Calculated properties

* Ga$_{4}$Ti$_{5}$ in P6$_{3}$/mcm, hexagonal: r2SCAN (remark: has imaginary modes; without LO-TO splitting) top zone-centre optical mode 320 cm^-1
* Cs2AgCl3 in Pnma: r2SCAN+rVV10 rms displacement of Cs along the a axis at 298 K 0.161 Å, rms displacement u$_{rms}$ of Cs along [010] at T = 298 K 0.169 Å, root mean square atomic displacement (Cs, ∥ c, 298 K) 0.163 Å, rms displacement of Ag along the a axis at 298 K 0.189 Å, rms displacement u$_{rms}$ of Ag along [010] at T = 298 K 0.188 Å, root mean square atomic displacement (Ag, ∥ c, 298 K) 0.180 Å
* Mo$_{2}$ZrO$_{8}$ in C2/c, monoclinic: r2SCAN Frohlich constant for electrons 2.83, binding energy of the electron polaron 215 meV, polaron mass for electrons 3.3 m0, mean LO phonon frequency ω$_{LO}$ 73 meV
* LuAuGe in P63mc, electrons: r2SCAN + SOC (remark: The undoped crystal's own electrons and holes change the coefficient by 10 μV/K or more up to 10²¹ per cm³ at 300 K, up to 10²¹ at 600 K and up to 10²¹ at 900 K, and the second set's often at heavier doping and lower temperature too. Those values hang on the overlap, and on giving electrons and holes the same relaxation time. r2SCAN can close a real gap) Seebeck coefficient at 900 K and a carrier concentration of 1e+18 cm⁻³ -42 μV/K, Seebeck coefficient at 900 K and a carrier concentration of 1e+19 cm⁻³ -43 μV/K, Seebeck coefficient at 900 K and a carrier concentration of 1e+20 cm⁻³ -54 μV/K, Seebeck coefficient at 900 K and a carrier concentration of 1e+21 cm⁻³ -97 μV/K